Q: What does RPBE give for a Si dangling bond (backed by two Si and one Ge, a centre of the Pb family) near the interface of SiO2/Si0.75Ge0.25(001) strained to Si (0.9 Å into the Si0.75Ge0.25 from interface 1, total charge 0, reaction: Si-F + H2O → Si-OH + HF) (remark: one path at one site in one model; not checked against measurements)?
A: The energy of the transition state relative to the neutral passivated site alone and H2O in the gas is 1.44 eV and the energy of the final state relative to the neutral passivated site alone and H2O in the gas is 0.61 eV.

Q: What does HSE give for trivalent Ge center back-bonded to two Ge atoms and one O atom near the Ge(001)/GeO2 interface (0.9 Å into the Ge from interface 1, total charge 0, reaction: among the atoms of Ge-Cl + H2O, a step that breaks Ge-Cl and O-H and forms Ge-O, Ge-Cl, Ge-O and O-H) (remark: one path at one site in one model; a more direct path may be much lower; may include a change elsewhere in the stack; not checked against measurements)?
A: The energy of the transition state relative to the neutral passivated site alone and H2O in the gas is 0.68 eV.

Task: estimate the HISS result for the dangling orbital on arsenic coordinated by two Ga and one Al in the vicinity of the interface that Al2O3 forms with the As-terminated (001) surface of GaAs (1.0 Å into the GaAs from interface 2, the lower As-terminated (001) face of GaAs against Al2O3, total charge 0, reaction: As-H + H2O → As-OH + H2) (remark: one path at one site in one model; more than one step, with one saddle converged; not checked against measurements).
Answer: energy of the transition state relative to the neutral passivated site alone and H2O in the gas 2.86 eV